Simulation summary

1. monoclinic SrAuSn2 in No. 11: r²SCAN mean Sr Bader volume 20.7 Å^3, mean Au Bader volume 29.2 Å^3, mean Sn Bader volume 30.0 Å^3
2. hexagonal Sc2Sn in No. 194: r²SCAN mean Sc Bader volume 14.5 Å^3, mean Sn Bader volume 39.1 Å^3
3. trigonal CaLaN in No. 156: r2SCAN+rVV10 mean Ca Bader volume 17.4 Å^3, mean La Bader volume 36.8 Å^3, mean N Bader volume 18.3 Å^3
4. monoclinic In2Se2S in No. 12: r2SCAN+rVV10 mean In Bader volume 18.7 Å^3, mean Se Bader volume 33.6 Å^3, mean S Bader volume 30.9 Å^3
5. triclinic MgFe2SbO6 in No. 1: r2SCAN+U mean Mg Bader volume 4.7 Å^3, mean Fe Bader volume 8.8 Å^3, mean Sb Bader volume 9.1 Å^3, mean O Bader volume 12.8 Å^3
6. monoclinic Ba5Pb3Cl in No. 12: r²SCAN mean Ba Bader volume 32.7 Å^3, mean Pb Bader volume 56.8 Å^3, mean Cl Bader volume 31.9 Å^3
7. Y2CrN3 in Immm: r²SCAN mean Y Bader volume 12.7 Å^3, mean Cr Bader volume 11.2 Å^3, mean N Bader volume 13.7 Å^3
8. tetragonal Ag2AlGeSe4 in No. 82: r2SCAN+rVV10 mean Ag Bader volume 23.4 Å^3, mean Al Bader volume 6.5 Å^3, mean Ge Bader volume 19.7 Å^3, mean Se Bader volume 32.6 Å^3
9. monoclinic TlCoVS3 in No. 11: r²SCAN mean Tl Bader volume 30.3 Å^3, mean Co Bader volume 11.5 Å^3, mean V Bader volume 9.4 Å^3, mean S Bader volume 24.1 Å^3
10. cubic BaCl2: r2SCAN+rVV10 mean Ba Bader volume 26.5 Å^3, mean Cl Bader volume 33.1 Å^3
11. orthorhombic Na2Pd3O4 in No. 71: r²SCAN mean Na Bader volume 7.8 Å^3, mean Pd Bader volume 15.9 Å^3, mean O Bader volume 11.6 Å^3
12. tetragonal CePdSb2 in No. 129: r²SCAN mean Ce Bader volume 21.5 Å^3, mean Pd Bader volume 19.4 Å^3, mean Sb Bader volume 29.4 Å^3
13. tetragonal Y2Pt3AgAl4 in No. 115: r²SCAN mean Y Bader volume 15.9 Å^3, mean Pt Bader volume 33.7 Å^3, mean Ag Bader volume 22.9 Å^3, mean Al Bader volume 7.6 Å^3
14. orthorhombic Ho5Pd2In4 in No. 55: r²SCAN mean Ho Bader volume 18.0 Å^3, mean Pd Bader volume 25.0 Å^3, mean In Bader volume 30.4 Å^3
15. orthorhombic BaYFeO4 in No. 62: r2SCAN+U mean Ba Bader volume 22.3 Å^3, mean Y Bader volume 12.1 Å^3, mean Fe Bader volume 8.0 Å^3, mean O Bader volume 13.5 Å^3
16. Cu4Se3Br in Pmn21: r²SCAN mean Cu Bader volume 14.6 Å^3, mean Se Bader volume 26.8 Å^3, mean Br Bader volume 28.9 Å^3
17. monoclinic Ag2In2TeS3 in No. 5: r2SCAN+rVV10 mean Ag Bader volume 23.0 Å^3, mean In Bader volume 20.2 Å^3, mean Te Bader volume 39.5 Å^3, mean S Bader volume 28.1 Å^3
18. orthorhombic LiCa7Ge3H3 in No. 62: r²SCAN mean Li Bader volume 4.0 Å^3, mean Ca Bader volume 15.4 Å^3, mean Ge Bader volume 47.7 Å^3, mean H Bader volume 13.0 Å^3
19. monoclinic Ag5Se2F in No. 8: r²SCAN mean Ag Bader volume 18.1 Å^3, mean Se Bader volume 23.4 Å^3, mean F Bader volume 13.4 Å^3
20. orthorhombic Mg5HfRh6 in No. 65: r²SCAN mean Mg Bader volume 5.2 Å^3, mean Hf Bader volume 12.6 Å^3, mean Rh Bader volume 23.8 Å^3
21. monoclinic Tb2Al3Si2 in No. 12: r²SCAN mean Tb Bader volume 17.4 Å^3, mean Al Bader volume 16.3 Å^3, mean Si Bader volume 24.9 Å^3
22. O in Fmmm: r2SCAN+rVV10 mean O Bader volume 13.7 Å^3
23. tetragonal La2HfPt4Si3 in No. 115: r²SCAN mean La Bader volume 20.6 Å^3, mean Hf Bader volume 14.1 Å^3, mean Pt Bader volume 24.0 Å^3, mean Si Bader volume 14.0 Å^3
24. Ba2GaTiTe5 in Cmc21: r2SCAN+rVV10 mean Ba Bader volume 28.1 Å^3, mean Ga Bader volume 17.8 Å^3, mean Ti Bader volume 12.8 Å^3, mean Te Bader volume 43.0 Å^3